First-principles data

compound & space group & method & calculated minimum vertical gap between the valence and conduction bands [eV] \\
\hline
monoclinic Fe1 O1 & No. 15 & HSE06 hybrid DFT & 2.26 \\